| formula | symmetry | functional | result | lab value |
|---|---|---|---|---|
| ordered AlAs0.25P0.75 | P-43m, cubic | r2SCAN meta-GGA | elastic tensor component C44 65.24 GPa; Poisson's ratio ν_H in the Hill approximation 0.258; H_V (empirical estimate) 7.600 GPa; polycrystalline longitudinal sound velocity 7.536 km s⁻¹; transverse acoustic velocity v_T in polycrystalline form 4.302 km s⁻¹; Debye temperature from elastic constants 515.5 K | - |
| ordered Sn0.5Ge0.5S | P4/mmm, tetragonal | PET-MAD-S 1.6 (machine-learned potential) | elastic tensor component C44 18.07 GPa; Poisson's ratio ν_H in the Hill approximation 0.271; polycrystalline longitudinal sound velocity 4.513 km s⁻¹; transverse acoustic velocity v_T in polycrystalline form 2.531 km s⁻¹; Debye temperature from elastic constants 297.2 K | - |
| thallium hafnium tin fluoride (Tl4HfSnF12) | P-3m1, trigonal | MACE-MPA-0 (machine-learned potential) | elastic tensor component C44 9.78 GPa; Poisson's ratio ν_H in the Hill approximation 0.326; polycrystalline longitudinal sound velocity 2.351 km s⁻¹; transverse acoustic velocity v_T in polycrystalline form 1.194 km s⁻¹; Debye temperature from elastic constants 150.6 K | - |
| lead silicide (PbSi7) | I-42m, tetragonal | r2SCAN+rVV10 | elastic tensor component C44 67.63 GPa; Poisson's ratio ν_H in the Hill approximation 0.231; polycrystalline longitudinal sound velocity 6.462 km s⁻¹; transverse acoustic velocity v_T in polycrystalline form 3.824 km s⁻¹; Debye temperature from elastic constants 450.3 K | - |
| TiMoCN | P4/mmm, tetragonal | PET-OMat-S (machine-learned potential) | elastic tensor component C44 103.5 GPa; Poisson's ratio ν_H in the Hill approximation 0.311; polycrystalline longitudinal sound velocity 8.004 km s⁻¹; transverse acoustic velocity v_T in polycrystalline form 4.193 km s⁻¹; Debye temperature from elastic constants 646.5 K | - |
| In (indium) | Fm-3m, cubic | DFT (PBE) | elastic tensor component C44 8.03 GPa; Poisson's ratio ν_H in the Hill approximation 0.458 | In (I4/mmm): Poisson's ratio 0.4498 (293 K) |
| Li-Mg-Pd-Sn compound LiMgPdSn | F-43m, cubic | DFT (PBEsol) | elastic tensor component C44 69.85 GPa; Poisson's ratio ν_H in the Hill approximation 0.286; polycrystalline longitudinal sound velocity 4.658 km s⁻¹; transverse acoustic velocity v_T in polycrystalline form 2.549 km s⁻¹; Debye temperature from elastic constants 331.8 K | - |
| Hf3CrN4 | Pm-3m | DFT (PBE) | elastic tensor component C44 130.9 GPa; largest local magnetic moment (spin contribution) 2.773 μ_B; Poisson's ratio ν_H in the Hill approximation 0.239; polycrystalline longitudinal sound velocity 6.259 km s⁻¹; transverse acoustic velocity v_T in polycrystalline form 3.665 km s⁻¹; Debye temperature from elastic constants 539.3 K | - |
| ruthenium cobalt palladium silicide (RuCo2PdSi8) | P4/mmm, tetragonal | MACE-MPA-0 (machine-learned potential) | elastic tensor component C44 69.74 GPa; Poisson's ratio ν_H in the Hill approximation 0.387; polycrystalline longitudinal sound velocity 6.402 km s⁻¹; transverse acoustic velocity v_T in polycrystalline form 2.753 km s⁻¹; Debye temperature from elastic constants 382.8 K | - |
| wurtzite cadmium oxide | P63mc, hexagonal | DFT-LDA | elastic tensor component C44 19.28 GPa; Poisson's ratio ν_H in the Hill approximation 0.434; polycrystalline longitudinal sound velocity 4.299 km s⁻¹; transverse acoustic velocity v_T in polycrystalline form 1.471 km s⁻¹; Debye temperature from elastic constants 199.0 K | CdO (cubic, Fm-3m): Debye temperature 415 K |
| Sc-Nb-Sn compound ScNbSn4 | I422, tetragonal | MACE-MPA-0 (machine-learned potential) | elastic tensor component C44 25.87 GPa | - |
| B2NP | R3m | DFT-LDA | elastic tensor component C44 187.1 GPa; Poisson's ratio ν_H in the Hill approximation 0.168; H_V (empirical estimate) 29.83 GPa; polycrystalline longitudinal sound velocity 12.38 km s⁻¹; transverse acoustic velocity v_T in polycrystalline form 7.819 km s⁻¹; Debye temperature from elastic constants 1252 K | - |
| Co-Ru-Cu compound CoRu2Cu | P-6m2, hexagonal | PET-OMat-S (machine-learned potential) | elastic tensor component C44 91.24 GPa; Poisson's ratio ν_H in the Hill approximation 0.277; polycrystalline longitudinal sound velocity 5.821 km s⁻¹; transverse acoustic velocity v_T in polycrystalline form 3.232 km s⁻¹; Debye temperature from elastic constants 459.3 K | - |
| indium silver oxide (InAgO) | P4/mmm, tetragonal | DFT (PBE) | elastic tensor component C44 5.01 GPa | - |
| AlBNP | P-6m2, hexagonal | DFT-LDA | elastic tensor component C44 8.82 GPa; Poisson's ratio ν_H in the Hill approximation 0.247 | - |
| Al3Ga2BSb6 | P3m1, trigonal | PET-OMAD-S (machine-learned potential) | elastic tensor component C44 24.70 GPa; Poisson's ratio ν_H in the Hill approximation 0.271; H_V (empirical estimate) 4.361 GPa; polycrystalline longitudinal sound velocity 4.318 km s⁻¹; transverse acoustic velocity v_T in polycrystalline form 2.419 km s⁻¹; Debye temperature from elastic constants 267.3 K | - |